Simulation summary

HISS predicts that Hf substituting for La in LaPdZn (space group P31m) (1 in 9) has a density of states within about 0.4 eV of the Fermi energy of 0.558 states/eV per atom.